Simulation summary

| crystal | symmetry | functional | G [GPa] | Young's modulus [GPa] |
|---|---|---|---|---|
| CuZn7 | P-6m2 | r2SCAN+rVV10 | 64 | 161 |